Simulation summary

With MS2, we obtain for Ca2Rh3Pt (R-3m, #166) (at 7.5 GPa) a mean density of states in a window of roughly ±0.2 eV centred on EF of 0.676 states/eV per atom.